Relaxed structures from a DFT study of perovskite SrZrO3 with 1 Ga for Zr and 1 F for O in 8 formula units; lowest arrangement found, stress-free

They can include metastable forms, forms that only their symmetry keeps from distorting, and reference structures, such as a clean host or a free molecule. Many lattices were held, and may come from another functional. Learned potentials proposed many of the starting structures, and made any amorphous part.

A crystal, started in the perovskite structure (1 F, 1 Ga, 23 O, 8 Sr and 7 Zr atoms), relaxed in PBEsol with the lattice free:
40
Lattice="8.1238 -0.0065 -0.0253 -0.0065 8.1748 -0.0062 -0.0252 -0.0062 8.1279" pbc="T T T"
O 6.3 5.763 -0.022
Sr 3.878 8.109 0.025
Sr 8.05 8.121 0.113
O 5.831 -0.006 1.583
O 4.051 2.426 1.722
O 4.052 5.749 1.814
O 1.612 4.078 1.851
Zr 2.025 2.031 2.021
Zr 6.082 2.037 2.008
Zr 2.021 6.132 2.033
Zr 6.078 6.134 2.015
O 8.11 6.495 2.215
O 2.435 8.166 2.227
O -0.006 1.659 2.312
O 6.341 4.089 2.427
Sr 4.108 4.115 3.902
O 5.782 1.659 4.041
Sr 0.133 4.146 4.026
O 5.864 6.509 4.041
O 2.332 2.286 4.073
O 2.214 5.881 4.117
Sr 7.955 8.137 4.13
Sr 3.93 8.111 4.231
F 1.767 8.167 5.735
O 0.002 2.302 5.773
O 5.74 4.077 5.788
O 0.036 5.87 5.901
Zr 6.076 2.03 6.075
Zr 2.038 2.162 6.116
Ga 2.037 5.987 6.114
Zr 6.075 6.128 6.072
O 6.429 -0.009 6.349
O 3.985 6.414 6.274
O 4.029 1.668 6.366
O 2.253 4.095 6.439
Sr 4.208 4.132 8.03
Sr 0.07 4.17 7.99
O 1.721 1.672 8.102
O 6.361 2.426 8.099
O 1.8 6.398 8.073

A crystal, started in the perovskite structure (1 F, 1 Ga, 23 O, 8 Sr and 7 Zr atoms), relaxed in r2SCAN+rVV10 with the lattice free:
40
Lattice="8.1402 -0.0035 -0.0152 -0.0035 8.1911 -0.0066 -0.0152 -0.0066 8.1445" pbc="T T T"
O 6.3 5.782 -0.015
Sr 3.902 8.126 0.018
Sr 8.078 8.137 0.103
O 5.839 8.186 1.597
O 4.062 2.423 1.725
O 4.065 5.767 1.838
O 1.632 4.087 1.868
Zr 2.032 2.035 2.028
Zr 6.098 2.042 2.021
Zr 2.031 6.146 2.039
Zr 6.095 6.149 2.027
O -0.007 6.506 2.228
O 2.435 8.183 2.223
O -0.001 1.669 2.322
O 6.362 4.099 2.428
Sr 4.114 4.128 3.933
Sr 0.126 4.158 4.046
O 5.792 1.676 4.056
O 2.349 2.263 4.085
O 2.208 5.919 4.134
O 5.898 6.516 4.057
Sr 3.949 8.127 4.231
Sr 8.01 8.148 4.151
O 0.011 2.277 5.774
O 5.786 4.087 5.801
F 1.795 8.172 5.79
O 0.051 5.908 5.927
Zr 6.097 2.036 6.095
Zr 2.048 2.167 6.128
Ga 2.048 6.006 6.127
Zr 6.095 6.143 6.092
O 3.997 6.409 6.277
O 6.421 -0.007 6.376
O 4.044 1.698 6.391
O 2.252 4.11 6.42
Sr 0.077 4.18 8.023
O 1.728 1.699 8.119
O 6.392 2.422 8.122
Sr 4.204 4.145 8.05
O 1.833 6.393 8.085

A crystal, started in the perovskite structure (1 F, 1 Ga, 23 O, 8 Sr and 7 Zr atoms), relaxed in LDA with the lattice free:
40
Lattice="8.0535 -0.0056 -0.0269 -0.0056 8.0988 -0.007 -0.0268 -0.0069 8.059" pbc="T T T"
O 6.258 5.698 -0.023
Sr 3.835 8.031 0.026
Sr 7.975 8.044 0.121
O 5.774 -0.004 1.547
O 4.015 2.421 1.693
O 1.578 4.039 1.838
O 4.016 5.679 1.785
Zr 2.008 2.011 2.002
Zr 6.029 2.019 1.991
Zr 2.004 6.075 2.016
Zr 6.024 6.079 1.998
O 8.04 6.452 2.206
O 2.435 8.09 2.204
O -0.006 1.627 2.303
O 6.29 4.052 2.427
Sr 4.074 4.076 3.859
O 5.717 1.631 4.005
O 2.329 2.26 4.037
Sr 0.141 4.109 3.992
O 5.801 6.468 4.006
O 2.203 5.828 4.085
Sr 7.883 8.062 4.108
Sr 3.883 8.037 4.206
O 0.002 2.278 5.702
O 5.682 4.04 5.726
F 1.754 8.082 5.685
O 0.04 5.818 5.84
Zr 6.022 2.012 6.023
Zr 6.021 6.073 6.018
Zr 2.019 2.136 6.063
Ga 2.018 5.937 6.061
O 3.946 6.357 6.228
O 6.382 -0.008 6.304
O 3.994 1.643 6.323
O 2.23 4.061 6.383
Sr 0.079 4.134 7.912
Sr 4.177 4.094 7.946
O 1.692 1.645 8.031
O 6.317 2.422 8.028
O 1.773 6.339 8
